[HSE12] orthorhombic HRhS2 in Pmn2_1: calculated Eg (direct) = 2.049 eV
[PET-MAD-S 1.6 (machine-learned potential)] tetragonal Hf5Pt3 in P-4m2, +3% uniaxial strain parallel to [001]: ΔE vs. the undeformed cell = 10.85 meV/atom, uniaxial stress σ (positive in tension) = 6.281 GPa
[PBEsol] Ga3BAsBi3 in Cm: K0 = 54 GPa
[PBEsol] tetragonal BaRu2AsP in I4mm: density of electronic states g(E) within roughly 0.2 eV on either side of the Fermi level = 0.341 states/eV per atom, Voigt–Reuss–Hill shear modulus = 50.47 GPa, isotropic Young's modulus in the Voigt–Reuss–Hill (VRH) scheme = 128.0 GPa, elastic stiffness coefficient c11 = 199.4 GPa, elastic stiffness coefficient c12 = 84.69 GPa, elastic stiffness coefficient c13 = 58.78 GPa
[HSE12s] ZrV2Ru3 in P4/mmm: density of electronic states g(E) within roughly 0.2 eV on either side of the Fermi level = 0.475 states/eV per atom
[MACE-MPA-0+D3(BJ) (machine-learned potential)] LuAlCl6 in C2 (remark: without LO-TO splitting): highest optical phonon frequency at Γ = 352 cm-1
[PBEsol] tetragonal NiAl4Ga in P4/mmm, same cell size and shape as NiAl4Si (remark: without LO-TO splitting): highest optical phonon frequency at Γ = 341 cm-1
[PET-OMAD-S+D3(BJ) (machine-learned potential)] HP3-SiS2, -0.8% isotropic strain within the (110) plane: ΔE vs. the undeformed cell = 0.550 meV/atom, mean in-plane stress (negative in compression) = -0.547 GPa
[HSE06] orthorhombic Ta3W2Mo in Cmm2: calculated bandgap = 0.00 eV
[SevenNet-l3i5 (machine-learned potential)] tetragonal CsIn4I5 in I4/m (remark: without LO-TO splitting): highest optical phonon frequency at Γ = 100 cm-1
[optB88-vdW] InGa6P7 in R3m: average volume per atom = 21.9 A^3/atom
[PET-OMat-S+D3(BJ) (machine-learned potential)] triclinic C2F6O3 in P-1, P = 6 GPa: lowest zone-center optical phonon frequency (negative if imaginary) = 59.69 cm-1
[PBEsol] hexagonal V4LiCuC2 in P-6m2: room-temperature resistivity = 51.8 μΩ-cm
[LDA] tetragonal Y2ScInO in P4/mmm: calculated bandgap = 0.00 eV
[HISS] monoclinic Fe3Pt6MnNi2 in C2/m (remark: not the ground state; doubtful: it relaxed to a cell whose proportions differ from the given one's by over 8%): average volume per atom = 14.3 A^3/atom
[SevenNet-0 (machine-learned potential)] monoclinic KTlCu4Nb2S8 in Pm: heat of formation = -0.74 eV atom⁻¹